Simulation summary

Q: What does r2SCAN give for CoNiGe4 [R-3m] (at 2.5 GPa)?
A: The average volume per atom is 14.6 A^3/atom.

Q: What does PBEsol give for Cu2CdSnS2Se2 [Fmm2, No. 42]?
A: The average volume per atom is 22.3 A^3/atom.